First-principles data

r²SCAN predicts that KBaYB6O12 [R3] has a nearest neighbours (B–O) of 1.32 Å, a nearest neighbours (Y–O) of 2.26 Å, a nearest neighbours (Ba–O) of 2.79 Å and a nearest neighbours (K–O) of 2.93 Å. r²SCAN predicts that YCdZn [P-62m] has a nearest neighbours (Cd–Zn) of 2.77 Å and a nearest neighbours (Y–Zn) of 3.03 Å. r²SCAN gives La7Ir5 [C2/m] a nearest neighbours (La–Ir) of 2.88 Å. r2SCAN+U+rVV10 predicts that TlYCo2Cl8 [R-3] has a nearest neighbours (Co–Cl) of 2.20 Å, a nearest neighbours (Y–Cl) of 2.64 Å and a nearest neighbours (Tl–Cl) of 3.58 Å. r²SCAN predicts that PtS2 [Pnma] has a nearest neighbours (Pt–S) of 2.38 Å. r²SCAN predicts that Na2DyTmS4 [P2/m] has a nearest neighbours (Tm–S) of 2.71 Å, a nearest neighbours (Dy–S) of 2.74 Å and a nearest neighbours (Na–S) of 2.89 Å. r²SCAN predicts that V4SnGeN2 [P-6m2] has a nearest neighbours (V–N) of 2.03 Å, a nearest neighbours (V–Ge) of 2.67 Å and a nearest neighbours (V–Sn) of 2.87 Å. r²SCAN predicts that HfTi2NiPd3As4 [Pm] has a nearest neighbours (Ni–As) of 2.34 Å, a nearest neighbours (Pd–As) of 2.46 Å, a nearest neighbours (Ti–As) of 2.49 Å and a nearest neighbours (Hf–As) of 2.70 Å. r²SCAN predicts that GdOs2CP [Cmcm] has a nearest neighbours (Os–C) of 1.88 Å, a nearest neighbours (Os–P) of 2.42 Å and a nearest neighbours (Gd–C) of 2.65 Å. r2SCAN+rVV10 predicts that C4H8ClLiO2 [P212121] has a nearest neighbours (H–C) of 1.09 Å, a nearest neighbours (C–O) of 1.43 Å, a nearest neighbours (Li–O) of 1.94 Å and a nearest neighbours (Li–Cl) of 2.30 Å. r²SCAN gives Ca2Ni3RhGa4 [P-4m2] a nearest neighbours (Ni–Ga) of 2.37 Å, a nearest neighbours (Rh–Ga) of 2.43 Å and a nearest neighbours (Ca–Ga) of 3.14 Å. r²SCAN predicts that Ta2VPd8 [C2/m] has a nearest neighbours (Ta–Pd) of 2.66 Å and a nearest neighbours (V–Pd) of 2.73 Å. r²SCAN gives Y2Fe3Al [R-3m] a nearest neighbours (Fe–Al) of 2.65 Å and a nearest neighbours (Y–Fe) of 3.10 Å. r²SCAN predicts that ScRhPdPt [Pmmm] has a nearest neighbours (Pd–Pt) of 2.78 Å and a nearest neighbours (Sc–Rh) of 2.78 Å. r²SCAN predicts that silver sulphate (Ag2SO4) [I-42m] has a nearest neighbours (S–O) of 1.49 Å and a nearest neighbours (Ag–O) of 2.37 Å. r²SCAN predicts that hexagonal MnNiGa [P63/mmc] has a nearest neighbours (Ni–Ga) of 2.37 Å and a nearest neighbours (Mn–Mn) of 2.66 Å. r²SCAN predicts that Ca4AsP2 [I-42d] has a nearest neighbours (Ca–P) of 2.88 Å and a nearest neighbours (Ca–As) of 2.94 Å. r²SCAN gives Y3S4 [C2/m] a nearest neighbours (Y–S) of 2.69 Å. r2SCAN+rVV10 predicts that CdGa2TeSe3 [P1] has a nearest neighbours (Ga–Se) of 2.42 Å, a nearest neighbours (Ga–Te) of 2.61 Å and a nearest neighbours (Cd–Se) of 2.65 Å. r²SCAN gives rubidium hexafluorobromate(V) (RbBrF6) [R-3m] a nearest neighbours (Br–F) of 1.88 Å and a nearest neighbours (Rb–F) of 2.97 Å. r²SCAN predicts that RhPt2Au [R-3m] has a nearest neighbours (Rh–Pt) of 2.73 Å and a nearest neighbours (Au–Au) of 2.79 Å. r²SCAN predicts that YScRuRh [P4mm] has a nearest neighbours (Sc–Ru) of 2.78 Å, a nearest neighbours (Sc–Rh) of 2.82 Å and a nearest neighbours (Y–Ru) of 2.91 Å. r2SCAN+rVV10 predicts that Tl2TiCl6 [Fm-3m] has a nearest neighbours (Ti–Cl) of 2.34 Å and a nearest neighbours (Tl–Cl) of 3.43 Å. r²SCAN gives Sc3NiRh [P21/m] a nearest neighbours (Ni–Ni) of 2.34 Å, a nearest neighbours (Sc–Ni) of 2.54 Å and a nearest neighbours (Sc–Rh) of 2.72 Å.